First-principles data

| Compound | Symmetry | Method | Result |
|---|---|---|---|
| Cd4FeOTe2Se2 | C2 | SevenNet-l3i5 (machine-learned potential) | polycrystalline shear modulus in the Voigt-Reuss-Hill approximation 11.06 GPa; VRH-averaged elastic modulus E 30.51 GPa; Γ-point frequency of the computational cell's topmost phonon branch 328.5 cm-1; Cd4FeOSe4–Cd4FeOTe4 mixing energy (I-4 endmembers as reference) 4.291 meV/atom; Poisson's ratio from the Hill-averaged bulk and shear moduli 0.379; polycrystalline longitudinal sound velocity 3.165 km/s |
| Ba2Sr2P2O | I4/mmm | DFT (PBEsol) | polycrystalline shear modulus in the Voigt-Reuss-Hill approximation 30.64 GPa; VRH-averaged elastic modulus E 76.62 GPa; single-crystal elastic constant C11 110.0 GPa; single-crystal elastic constant C12 24.04 GPa; single-crystal elastic constant C13 24.39 GPa; single-crystal elastic constant C33 95.27 GPa |
| Fe2Ni5 | C2/c | EAM (force field) | polycrystalline shear modulus in the Voigt-Reuss-Hill approximation 58.38 GPa; VRH-averaged elastic modulus E 154.0 GPa; Poisson's ratio from the Hill-averaged bulk and shear moduli 0.319; polycrystalline longitudinal sound velocity 5.056 km/s; polycrystalline transverse sound velocity 2.607 km/s; Θ_D (elastic) 388.6 K |
| Ga3Al2N2Sb2P | Cm | PET-OMat-S (machine-learned potential) | polycrystalline shear modulus in the Voigt-Reuss-Hill approximation 39.91 GPa; VRH-averaged elastic modulus E 102.6 GPa; Γ-point frequency of the computational cell's topmost phonon branch 643.9 cm-1; Ga3Al2N2P3–Ga3Al2N2Sb3 mixing energy (Cm endmembers as reference) 32.68 meV/atom; Poisson's ratio from the Hill-averaged bulk and shear moduli 0.285; polycrystalline longitudinal sound velocity 5.194 km/s |
| PtPdNi2 | R3m | EAM (force field) | polycrystalline shear modulus in the Voigt-Reuss-Hill approximation 51.95 GPa; VRH-averaged elastic modulus E 141.8 GPa; single-crystal elastic constant C11 260.1 GPa; single-crystal elastic constant C12 155.6 GPa; single-crystal elastic constant C13 120.1 GPa; single-crystal elastic constant C33 262.3 GPa |
| CaPtO3 | P6322 | DFT (PBEsol) | polycrystalline shear modulus in the Voigt-Reuss-Hill approximation 45.48 GPa; VRH-averaged elastic modulus E 119.3 GPa; single-crystal elastic constant C11 131.7 GPa; single-crystal elastic constant C12 71.78 GPa; single-crystal elastic constant C13 68.29 GPa; single-crystal elastic constant C33 337.6 GPa |
| In3GaAl8As12 | Cm | PET-OMAD-S (machine-learned potential) | polycrystalline shear modulus in the Voigt-Reuss-Hill approximation 32.17 GPa; VRH-averaged elastic modulus E 82.47 GPa; Γ-point frequency of the computational cell's topmost phonon branch 350.6 cm-1; InAl2As3–GaAl2As3 mixing energy (Imm2 endmembers as reference) 1.907 meV/atom; Poisson's ratio from the Hill-averaged bulk and shear moduli 0.282; Vickers hardness predicted by an empirical model 4.858 GPa |
| Hg2ZnCd3S2Se4 | P1 | PET-OMat-S+D3(BJ) (machine-learned potential) | polycrystalline shear modulus in the Voigt-Reuss-Hill approximation 16.21 GPa; VRH-averaged elastic modulus E 44.17 GPa; Γ-point frequency of the computational cell's topmost phonon branch 284.5 cm-1; HgZn2SSe2–HgCd2SSe2 mixing energy (Cm endmembers as reference) 2.261 meV/atom; Poisson's ratio from the Hill-averaged bulk and shear moduli 0.362; polycrystalline longitudinal sound velocity 3.495 km/s |
| InGaF6 | R-3 | PET-MAD-S 1.6 (machine-learned potential) | polycrystalline shear modulus in the Voigt-Reuss-Hill approximation 33.66 GPa; VRH-averaged elastic modulus E 75.55 GPa; single-crystal elastic constant C11 68.98 GPa; single-crystal elastic constant C12 -11.29 GPa; single-crystal elastic constant C13 31.12 GPa; single-crystal elastic constant C33 101.5 GPa |
| CdAl4SbAs2PSe | Pm | PET-OMAD-S (machine-learned potential) | polycrystalline shear modulus in the Voigt-Reuss-Hill approximation 30.42 GPa; VRH-averaged elastic modulus E 78.43 GPa; Γ-point frequency of the computational cell's topmost phonon branch 410.0 cm-1; CdAl4SbAs3Se–CdAl4SbP3Se mixing energy (Pm endmembers as reference) -0.552 meV/atom; Poisson's ratio from the Hill-averaged bulk and shear moduli 0.289; polycrystalline longitudinal sound velocity 4.997 km/s |
| NaLi3NpO5 | Cm | MACE-MPA-0 (machine-learned potential) | polycrystalline shear modulus in the Voigt-Reuss-Hill approximation 28.78 GPa; VRH-averaged elastic modulus E 74.86 GPa; Γ-point frequency of the computational cell's topmost phonon branch 659.4 cm-1; Na4NpO5–Li4NpO5 mixing energy (I4/m endmembers as reference) 24.08 meV/atom; Poisson's ratio from the Hill-averaged bulk and shear moduli 0.301; polycrystalline longitudinal sound velocity 4.365 km/s |
| Co5Ir7 | Cmmm | PET-OMat-S (machine-learned potential) | polycrystalline shear modulus in the Voigt-Reuss-Hill approximation 155.1 GPa; VRH-averaged elastic modulus E 379.4 GPa; Γ-point frequency of the computational cell's topmost phonon branch 231.3 cm-1; Poisson's ratio from the Hill-averaged bulk and shear moduli 0.223; polycrystalline longitudinal sound velocity 4.997 km/s; polycrystalline transverse sound velocity 2.984 km/s |
| CrFeSi | F-43m | SevenNet-0 (machine-learned potential) | polycrystalline shear modulus in the Voigt-Reuss-Hill approximation 9.40 GPa; VRH-averaged elastic modulus E 27.74 GPa; single-crystal elastic constant C11 245.7 GPa; single-crystal elastic constant C12 162.1 GPa; single-crystal elastic constant C44 0.93 GPa; Poisson's ratio from the Hill-averaged bulk and shear moduli 0.476 |
| Hg3Zn2Se2Te3 | Cm | Stillinger-Weber (force field) | polycrystalline shear modulus in the Voigt-Reuss-Hill approximation 18.75 GPa; VRH-averaged elastic modulus E 50.26 GPa; Poisson's ratio from the Hill-averaged bulk and shear moduli 0.340; polycrystalline longitudinal sound velocity 3.256 km/s; polycrystalline transverse sound velocity 1.602 km/s; Θ_D (elastic) 174.4 K |
| InGaS3 | Cc | PET-OMat-S+D3(BJ) (machine-learned potential) | polycrystalline shear modulus in the Voigt-Reuss-Hill approximation 18.86 GPa; VRH-averaged elastic modulus E 47.05 GPa; Γ-point frequency of the computational cell's topmost phonon branch 380.4 cm-1; Poisson's ratio from the Hill-averaged bulk and shear moduli 0.247; polycrystalline longitudinal sound velocity 3.775 km/s; polycrystalline transverse sound velocity 2.187 km/s |
| KGeO6I | P312 | DFT (PBEsol) | polycrystalline shear modulus in the Voigt-Reuss-Hill approximation 30.49 GPa; VRH-averaged elastic modulus E 78.00 GPa; single-crystal elastic constant C11 186.8 GPa; single-crystal elastic constant C12 82.20 GPa; single-crystal elastic constant C13 18.36 GPa |
| CaLaNi4Ge2 | P-6m2 | PET-OMat-S (machine-learned potential) | polycrystalline shear modulus in the Voigt-Reuss-Hill approximation 33.77 GPa; VRH-averaged elastic modulus E 89.00 GPa; single-crystal elastic constant C11 179.7 GPa; single-crystal elastic constant C12 79.53 GPa; single-crystal elastic constant C13 36.93 GPa; single-crystal elastic constant C33 107.0 GPa |
| Hg2ZnTe3 | Cc | PET-OMAD-S (machine-learned potential) | polycrystalline shear modulus in the Voigt-Reuss-Hill approximation 14.33 GPa; VRH-averaged elastic modulus E 38.70 GPa; Poisson's ratio from the Hill-averaged bulk and shear moduli 0.350; polycrystalline longitudinal sound velocity 2.919 km/s; polycrystalline transverse sound velocity 1.401 km/s; Θ_D (elastic) 147.4 K |
| VMo2 | P21/m | PET-OMAD-S (machine-learned potential) | polycrystalline shear modulus in the Voigt-Reuss-Hill approximation 77.01 GPa; VRH-averaged elastic modulus E 208.0 GPa; Poisson's ratio from the Hill-averaged bulk and shear moduli 0.351; polycrystalline longitudinal sound velocity 6.017 km/s; polycrystalline transverse sound velocity 2.885 km/s; Θ_D (elastic) 395.8 K |
| ScGaAl2N4 | Pm | PET-OMat-S+D3(BJ) (machine-learned potential) | polycrystalline shear modulus in the Voigt-Reuss-Hill approximation 83.15 GPa; VRH-averaged elastic modulus E 215.2 GPa; Poisson's ratio from the Hill-averaged bulk and shear moduli 0.294; polycrystalline longitudinal sound velocity 8.416 km/s; polycrystalline transverse sound velocity 4.545 km/s; Θ_D (elastic) 667.5 K |
| Ti2ZnSn | I4/mmm | MACE-MPA-0 (machine-learned potential) | polycrystalline shear modulus in the Voigt-Reuss-Hill approximation 58.95 GPa; VRH-averaged elastic modulus E 150.8 GPa; single-crystal elastic constant C11 159.6 GPa; single-crystal elastic constant C12 80.50 GPa; single-crystal elastic constant C13 94.22 GPa; single-crystal elastic constant C33 171.4 GPa |
| Ta5Pt | Cmmm | MACE-MPA-0 (machine-learned potential) | polycrystalline shear modulus in the Voigt-Reuss-Hill approximation 61.15 GPa; VRH-averaged elastic modulus E 168.2 GPa; Γ-point frequency of the computational cell's topmost phonon branch 159.3 cm-1; Poisson's ratio from the Hill-averaged bulk and shear moduli 0.375; polycrystalline longitudinal sound velocity 4.226 km/s; polycrystalline transverse sound velocity 1.890 km/s |
| Rb2CdFCl3 | Immm | PET-MAD-S 1.6 (machine-learned potential) | polycrystalline shear modulus in the Voigt-Reuss-Hill approximation 10.99 GPa; VRH-averaged elastic modulus E 29.07 GPa; Poisson's ratio from the Hill-averaged bulk and shear moduli 0.323; polycrystalline longitudinal sound velocity 3.453 km/s; polycrystalline transverse sound velocity 1.767 km/s; Θ_D (elastic) 195.1 K |
| ScIn2Al2N5 | Cm | hybrid DFT (HSE06) | polycrystalline shear modulus in the Voigt-Reuss-Hill approximation 73.37 GPa; VRH-averaged elastic modulus E 192.1 GPa; Poisson's ratio from the Hill-averaged bulk and shear moduli 0.309; polycrystalline longitudinal sound velocity 7.220 km/s; polycrystalline transverse sound velocity 3.796 km/s; Θ_D (elastic) 537.5 K |
| W2Mo5C7 | P-6m2 | SevenNet-l3i5 (machine-learned potential) | polycrystalline shear modulus in the Voigt-Reuss-Hill approximation 164.2 GPa; VRH-averaged elastic modulus E 430.9 GPa; single-crystal elastic constant C11 564.6 GPa; single-crystal elastic constant C12 295.7 GPa; single-crystal elastic constant C13 221.8 GPa; single-crystal elastic constant C33 856.2 GPa |
| Au7Cd2Ag | Cm | PET-MAD-S 1.6 (machine-learned potential) | polycrystalline shear modulus in the Voigt-Reuss-Hill approximation 20.92 GPa; VRH-averaged elastic modulus E 58.93 GPa; Γ-point frequency of the computational cell's topmost phonon branch 137.7 cm-1; Au7Ag3–Au7Cd3 mixing energy (C2/m endmembers as reference) -12.80 meV/atom; Poisson's ratio from the Hill-averaged bulk and shear moduli 0.408; polycrystalline longitudinal sound velocity 2.933 km/s |
| KCaAs | P4/nmm | DFT (PBEsol) | polycrystalline shear modulus in the Voigt-Reuss-Hill approximation 10.96 GPa; VRH-averaged elastic modulus E 28.46 GPa; single-crystal elastic constant C11 47.93 GPa; single-crystal elastic constant C12 3.54 GPa; single-crystal elastic constant C13 17.76 GPa |
| W4Ni9 | R-3m | PET-OMat-S (machine-learned potential) | polycrystalline shear modulus in the Voigt-Reuss-Hill approximation 96.51 GPa; VRH-averaged elastic modulus E 256.4 GPa; single-crystal elastic constant C11 393.4 GPa; single-crystal elastic constant C12 194.8 GPa; single-crystal elastic constant C13 155.2 GPa; single-crystal elastic constant C33 443.6 GPa |
| BaYCuSe3 | P21/m | PET-OMAD-S (machine-learned potential) | polycrystalline shear modulus in the Voigt-Reuss-Hill approximation 26.16 GPa; VRH-averaged elastic modulus E 66.10 GPa; Poisson's ratio from the Hill-averaged bulk and shear moduli 0.263; polycrystalline longitudinal sound velocity 3.821 km/s; polycrystalline transverse sound velocity 2.166 km/s; Θ_D (elastic) 241.6 K |
| TiRuIrAl | F-43m | DFT (PBEsol) | polycrystalline shear modulus in the Voigt-Reuss-Hill approximation 141.8 GPa; VRH-averaged elastic modulus E 356.8 GPa; single-crystal elastic constant C11 440.5 GPa; single-crystal elastic constant C12 149.0 GPa; single-crystal elastic constant C44 139.1 GPa; Poisson's ratio from the Hill-averaged bulk and shear moduli 0.259 |
| HfZr2Ga2 | P4/mbm | hybrid DFT (HSE06) | polycrystalline shear modulus in the Voigt-Reuss-Hill approximation 76.99 GPa; VRH-averaged elastic modulus E 190.7 GPa; single-crystal elastic constant C11 215.0 GPa; single-crystal elastic constant C12 73.94 GPa; single-crystal elastic constant C13 89.69 GPa; single-crystal elastic constant C33 161.2 GPa |
| Nb2CrMo3 | R-3m | PET-OMat-S (machine-learned potential) | polycrystalline shear modulus in the Voigt-Reuss-Hill approximation 42.59 GPa; VRH-averaged elastic modulus E 119.6 GPa; Γ-point frequency of the computational cell's topmost phonon branch 342.6 cm-1; NbCr2–NbMo2 mixing energy (Fd-3m endmembers as reference) 3.259 meV/atom; Poisson's ratio from the Hill-averaged bulk and shear moduli 0.404; polycrystalline longitudinal sound velocity 5.480 km/s |